r²SCAN+rVV10 run on NbKrF7 (space group P21/c) finished: shear modulus of elasticity = 5 GPa, elastic modulus = 14 GPa
r²SCAN+U run on rhombohedral CdTiO3 finished: shear modulus of elasticity = 57 GPa, elastic modulus = 153 GPa; vs observed: CdTiO3 (perovskite, Pnma): shear modulus = 98 GPa (isotropic aggregate value)
r2SCAN run on SrBON (space group No. 14) finished: shear modulus of elasticity = 40 GPa, elastic modulus = 103 GPa
r2SCAN run on Sr6Mn2TiGe3O18 (space group P-3m1) finished: shear modulus of elasticity = 131 GPa, elastic modulus = 319 GPa
r2SCAN run on Yb3Ni7B2 (space group No. 166) finished: shear modulus of elasticity = 71 GPa, elastic modulus = 181 GPa
r2SCAN run on Ga3AsS3 (space group No. 31) finished: shear modulus of elasticity = 27 GPa, elastic modulus = 66 GPa
PBEsol run on C40 TaGe2 (space group No. 181) finished: shear modulus of elasticity = 115 GPa, elastic modulus = 281 GPa
r2SCAN run on ZrGe2O6 (space group P-31m) finished: shear modulus of elasticity = 126 GPa, elastic modulus = 321 GPa
PBEsol run on V4SiSb2 (space group No. 140) finished: shear modulus of elasticity = 86 GPa, elastic modulus = 213 GPa
r2SCAN run on KBaZrTaO6 (space group No. 216) finished: shear modulus of elasticity = 111 GPa, elastic modulus = 277 GPa
r2SCAN run on Al3CrO6 (space group R3) finished: shear modulus of elasticity = 152 GPa, elastic modulus = 379 GPa
r2SCAN run on ScCoSi (space group No. 189) finished: shear modulus of elasticity = 79 GPa, elastic modulus = 195 GPa
r2SCAN run on PdSiTe (space group No. 198) finished: shear modulus of elasticity = 53 GPa, elastic modulus = 136 GPa
r2SCAN run on La23PdO24(O2)12 (space group No. 6) finished: shear modulus of elasticity = 48 GPa, elastic modulus = 126 GPa
r2SCAN run on CsLi11Nb12O24 (space group No. 147) finished: shear modulus of elasticity = 82 GPa, elastic modulus = 200 GPa
r2SCAN run on Sr5Bi2SnO12 (space group No. 14) finished: shear modulus of elasticity = 57 GPa, elastic modulus = 148 GPa
r2SCAN run on TbRu2P (space group Pnma) finished: shear modulus of elasticity = 57 GPa, elastic modulus = 156 GPa
r²SCAN+rVV10 run on orthorhombic GeS2 (space group No. 43) finished: shear modulus of elasticity = 14 GPa, elastic modulus = 36 GPa; vs observed: GeS2 (amorphous): shear modulus = 8.9 GPa, Young's modulus = 20 GPa
r²SCAN+rVV10 run on ZrO2 (space group No. 164) finished: shear modulus of elasticity = 41 GPa, elastic modulus = 104 GPa; vs observed: ZrO2 (baddeleyite, P21/c): shear modulus = 97 GPa; ZrO2 (phase not stated): Young's modulus = 200 GPa (ceramic, in tension)
r2SCAN run on Ni2PtCu2Al5 (space group No. 123) finished: shear modulus of elasticity = 67 GPa, elastic modulus = 176 GPa
r2SCAN run on monoclinic TlGaS2 finished: shear modulus of elasticity = 12 GPa, elastic modulus = 32 GPa
r2SCAN run on MnRu2Ga3 (space group P4/mmm) finished: shear modulus of elasticity = 78 GPa, elastic modulus = 202 GPa
r²SCAN+rVV10 run on Ba2PbGe2O7 (space group No. 2) finished: shear modulus of elasticity = 23 GPa, elastic modulus = 62 GPa
r2SCAN run on BeAlCrO4 (space group No. 91) finished: shear modulus of elasticity = 145 GPa, elastic modulus = 356 GPa
r2SCAN run on Si2As2H7 (space group P21/c) finished: shear modulus of elasticity = 3 GPa, elastic modulus = 7 GPa
r²SCAN+rVV10 run on Bi4As3Se (space group No. 6) finished: shear modulus of elasticity = 17 GPa, elastic modulus = 45 GPa
r2SCAN run on CoNi12Ga2Sb (space group No. 123) finished: shear modulus of elasticity = 89 GPa, elastic modulus = 232 GPa
r²SCAN+rVV10 run on Be2TeSe (space group Pmc21) finished: shear modulus of elasticity = 48 GPa, elastic modulus = 118 GPa
r²SCAN+rVV10 run on Mo8TcS15 (space group No. 156) finished: shear modulus of elasticity = 34 GPa, elastic modulus = 87 GPa
PBEsol run on ScTi2Al3 (space group No. 65) finished: shear modulus of elasticity = 56 GPa, elastic modulus = 142 GPa
r2SCAN run on NaBC (space group No. 194) finished: shear modulus of elasticity = 118 GPa, elastic modulus = 278 GPa
r²SCAN+rVV10 run on CsAg4Sb2 (space group No. 166) finished: shear modulus of elasticity = 15 GPa, elastic modulus = 40 GPa